Computed values

At the HSE06@PBE level, the (11-20) surface of Ca2NF (R-3m) (5.3 Å film) shows an electron affinity of 2.2 eV.

At the PBE+D3(BJ) level, the (110) face of Li2O3Si (Cmc21) (13.7 Å film) shows an electron affinity of 2.3 eV.

At the HSE06@PBE level, the (110) face of HfO4Si (I41/amd) (9.3 Å film) shows an electron affinity of 2.9 eV.

At the PBE+D3(BJ) level, a nanosheet of Hf2S6Zr (C2/m) (2 layers) shows an electron affinity of 5.3 eV.

According to r2SCAN meta-GGA, the (100) face of LaNbO8Si2 (I-4m2) (10.3 Å film) has an electron affinity of 4.5 eV.

At the DFT-LDA level, the (010) surface of InGaAl2Sb4 (Cm) (6.6 Å film) shows an electron affinity of 4.8 eV.

At the PBE+D3(BJ) level, the (11-20) face of wurtzite SZn (P63mc) (7.6 Å film) shows an electron affinity of 3.4 eV. Measurements on SZn (zincblende, F-43m) find an electron affinity of 3.9 eV.

According to PBE+D3(BJ), the (010) surface of KNO3 phase IV (Pnma) (10.6 Å film) has an electron affinity of 3.6 eV.

According to DFT-LDA, the (10-10) surface of Al5GaN6 (P31m) (4.7 Å film) has an electron affinity of 3.6 eV.

According to rev-vdW-DF2, the (10-10) face of InS3Sc (P63/mmc) (7.2 Å film) has an electron affinity of 5.3 eV.

At the HSE06 hybrid DFT level, the (11-20) face of BiSb (R3m) (11.1 Å film) (remark: doubtful: the step to a band edge, which was taken from another method's bands, may not hold here) shows an electron affinity of 4.2 eV.

At the DFT-LDA level, a nanosheet of S4Se2W3 (Cm) (4 layers) (remark: doubtful) shows an electron affinity of 3.7 eV.